isolated slab with 6 metal-atom layers built from bulk antipolar Pbca Hf0.5Zr0.5O2 in the (001) orientation, indexed on a 10.0 × 5.2 × 5.1 Å cell, Hf and Zr in alternate planes, with 2 HF taken up on each face per 53 Å² cell | r2SCAN+rVV10 (remark: not checked against measurements) | surface stress along the 5.24 Å cell edge (tensile positive) 0.27 N/m | surface stress τ transverse to the 5.24 Å unit-cell edge (τ > 0 tensile) 0.57 N/m | shear surface stress abs(f12) (axis 1 along the 5.24 Å lattice vector) 0.00 N/m